## Co₇Mn (No. 225), neutral Co-on-Mn antisite defect (Co_Mn), 32 atoms per supercell
GGA-PBEsol results
mean outward displacement of first-shell atoms from the defect site: -0.016 Å
largest host-atom relaxation distance: 0.016 Å

## Rh₆HfSiP₃ (No. 174), neutral missing P atom (V_P), 33 atoms per supercell
r2SCAN meta-GGA results
mean outward displacement of first-shell atoms from the defect site: 0.073 Å
largest host-atom relaxation distance: 0.469 Å

## MoW₃Se₇Te (No. 6), neutral Te-on-Se antisite defect (Te_Se) (site 6 of 7), 24 atoms per supercell
r2SCAN+D3(BJ) results
mean outward displacement of first-shell atoms from the defect site: 0.048 Å
largest host-atom relaxation distance: 0.053 Å

## TlAsTe₂ (No. 160), neutral As-on-Te antisite defect (As_Te) (site 2 of 2), 28 atoms per supercell
r2SCAN meta-GGA results
mean outward displacement of first-shell atoms from the defect site: -0.282 Å
largest host-atom relaxation distance: 0.347 Å

## Sn₃PdBa (No. 107), neutral missing Sn atom (V_Sn) (8-fold site), 25 atoms per supercell
r2SCAN meta-GGA results
mean outward displacement of first-shell atoms from the defect site: 0.220 Å
largest host-atom relaxation distance: 0.221 Å

## TiMnCoGa (F-43m), neutral Co-on-Ti antisite, 32-atom cell
r2SCAN meta-GGA results
remark: doubtful
mean outward displacement of first-shell atoms from the defect site: -0.069 Å
largest host-atom relaxation distance: 0.163 Å

## In₃Sc₄YN₈ (No. 12), neutral missing N atom (V_N) (next to 2 In, 2 Sc and 2 Y), 32 atoms per supercell
r2SCAN meta-GGA results
mean outward displacement of first-shell atoms from the defect site: 0.004 Å
largest host-atom relaxation distance: 0.196 Å

## Ni₃Pt₄Fe (No. 99), neutral Fe-on-Pt antisite defect (Fe_Pt) (next to 4 Fe, 4 Ni and 4 Pt), 32 atoms per supercell
r2SCAN meta-GGA results
mean outward displacement of first-shell atoms from the defect site: -0.052 Å
largest host-atom relaxation distance: 0.122 Å

## Y2Pd4Ga3Ge (P-4m2), neutral Y-on-Pd antisite (site 1 of 3), 30-atom cell
r2SCAN meta-GGA results
mean outward displacement of first-shell atoms from the defect site: 0.282 Å
largest host-atom relaxation distance: 0.300 Å

## InMgCsAs₂ (No. 12), neutral missing Cs atom (V_Cs), 30 atoms per supercell
r2SCAN meta-GGA results
mean outward displacement of first-shell atoms from the defect site: -0.024 Å
largest host-atom relaxation distance: 0.180 Å

## Al₅Ga₃N₇P (No. 156), neutral P-on-Ga antisite defect (P_Ga) (site 3 of 3), 48 atoms per supercell
r2SCAN meta-GGA results
mean outward displacement of first-shell atoms from the defect site: -0.367 Å
largest host-atom relaxation distance: 0.664 Å

## Ni₃CuSr₂Sb₄ (No. 115), neutral missing Ni atom (V_Ni) (5-fold site), 30 atoms per supercell
r2SCAN meta-GGA results
mean outward displacement of first-shell atoms from the defect site: 0.056 Å
largest host-atom relaxation distance: 0.169 Å

## In7As3Sb4 (Cm), neutral In vacancy (site 6 of 7), 42-atom cell
r2SCAN meta-GGA results
mean outward displacement of first-shell atoms from the defect site: -0.453 Å
largest host-atom relaxation distance: 0.477 Å

## TaV2Ru (F-43m), neutral V vacancy (next to 4 Ru and 4 V), 32-atom cell
r2SCAN meta-GGA results
mean outward displacement of first-shell atoms from the defect site: 0.001 Å
largest host-atom relaxation distance: 0.047 Å

## Hg₂Cd₂PbSe₅ (No. 1), neutral Hg-on-Se antisite defect (Hg_Se) (next to 3 Cd and 1 Hg), 30 atoms per supercell
GGA-PBEsol results
mean outward displacement of first-shell atoms from the defect site: 0.067 Å
largest host-atom relaxation distance: 1.408 Å

## Al₇GaP₃As₅ (No. 6), neutral missing As atom (V_As) (site 4 of 5), 32 atoms per supercell
GGA-PBEsol results
mean outward displacement of first-shell atoms from the defect site: -0.224 Å
largest host-atom relaxation distance: 0.478 Å